Calculated properties

r2SCAN meta-GGA gives C3Hf2Nb3Ti (No. 146) (in the TiTa2Nb3C3 lattice) a density of states within about 0.2 eV of the Fermi level of 0.847 states/eV per atom.
DFT-LDA gives BiGa2SbSe4Te2 (No. 8) a density of states within about 0.2 eV of the Fermi level of 0.083 states/eV per atom.
DFT (PBEsol) gives AlCd2Zn3 (No. 166) (in the Mg2Zn3Al lattice) a density of states within about 0.2 eV of the Fermi level of 0.338 states/eV per atom, a Drude plasma energy (mean over directions) of 8.639 eV, a Drude plasma energy (in the basal plane) of 8.595 eV, a Drude plasma energy (along c) of 8.727 eV, a resistivity times mean free path, ρλ (mean over directions) of 7.813 10⁻¹⁶ Ω m² and a resistivity times mean free path, ρλ (in the basal plane) of 7.895 10⁻¹⁶ Ω m².
r2SCAN meta-GGA predicts that P2V (No. 191) has a density of states within about 0.2 eV of the Fermi level of 0.819 states/eV per atom and a mean Fermi velocity of 4.825 10⁵ m/s.
DFT (PBEsol) gives AlCoNiTi (No. 216) (under 8 GPa pressure) a density of states within about 0.2 eV of the Fermi level of 0.876 states/eV per atom and a mean Fermi velocity of 2.712 10⁵ m/s.
DFT (PBEsol) gives Ag2AlZn2 (No. 139) a density of states within about 0.2 eV of the Fermi level of 0.286 states/eV per atom, a shear modulus (Hill average) of 28.72 GPa, a Young's modulus (Hill average) of 78.75 GPa, an elastic constant C11 of 173.7 GPa, an elastic constant C12 of 54.53 GPa and an elastic constant C13 of 82.84 GPa.
r2SCAN+SOC predicts that VRh (P2/m) (-1% biaxial strain in the (001) plane) has a density of states within about 0.2 eV of the Fermi level of 0.678 states/eV per atom, an energy relative to the unstrained cell of 3.937 meV/atom and a mean in-plane stress, positive in tension of -4.771 GPa.
r2SCAN meta-GGA predicts that LaZr2Ir2 (I4/mmm) (at 2 GPa) has a density of states within about 0.2 eV of the Fermi level of 0.695 states/eV per atom.
r2SCAN+rVV10 gives Te4V2Zn (No. 12) a density of states within about 0.2 eV of the Fermi level of 0.243 states/eV per atom, a spin polarisation near the Fermi level of 82.46 % and a largest spin moment on one atom of 2.204 μB.
v2-sregTM gives ordered Si0.5Ge0.125Sn0.375 (No. 35) (+3% equibiaxial strain in (001)) a density of states within about 0.2 eV of the Fermi level of 0.026 states/eV per atom.
r2SCAN+SOC gives ordered ZnSnS0.5SeTe0.5 (No. 25) a density of states within about 0.2 eV of the Fermi level of 0.228 states/eV per atom.
rMS-RPBEl gives Al3BN2As2 (P3m1) (on the lattice of Al3BN2P2) a density of states within about 0.2 eV of the Fermi level of 0.124 states/eV per atom.